DFT results

At the HSE06 on r²SCAN geometries level, the recoil ejection of O from the surface of oxygen-modified β-Si3N4(10-10) (formerly bare, 2 N substituted by 3 O, 0.8 per nm²) (O knocked outward at 0° to the surface normal, no atom higher, 2 O-Si bonds to the substrate, 1.32 nm² supercell at 0 K) (remark: not checked against measurements) shows a rigid dissociation energy for loss of neutral O (no atoms relaxed) of 8.27 eV.
According to HSE06 on r²SCAN geometries (VASP), substitutional O on the Sb site at the (111) intrinsic stacking fault in InSb (indium monoantimonide) (F-43m) (charge state +1, relative to its bulk site on the lower-energy side of the polar fault) (remark: not checked against measurements; the reference site may not be converged; uncertain by about 0.005 eV from the potential step across the fault) has a relative defect energy ΔE at a hexagonal (h) site 0.5 Å from the fault mid-plane towards the anion-polar face of -0.065 eV and a segregation energy in a hexagonally stacked layer 3.3 Å from the fault centre towards the cation face of -0.048 eV.
At the PBEsol ΔSCF on r²SCAN+rVV10 geometries level, an N atom (in F2N; bonded to 2 F, and to Ge of the surface) of reacted NF3 (split into F2N (on Ge) and F (on Ge)) on Ge(100)-(2×1), with one OH and one H on each dimer, and every OH on the same side of the row (coverage 0.78 per nm²) (remark: not checked against measurements; other products may be lower; less sure, as electrons probably drifted into a level that the hole pulls down) shows a N 1s XPS peak shift in binding energy, referenced to N with 3 bonded F neighbours in NF3 vapour of -7.24 eV.
At the PBE0-D3(BJ)//ωB97X-D3(BJ) level, the gas-phase formation of Al(CH3)F2 and CH4 from Al(CH3)2F and HF by protonolysis shows a 298 K reaction enthalpy of -178.3 kJ/mol.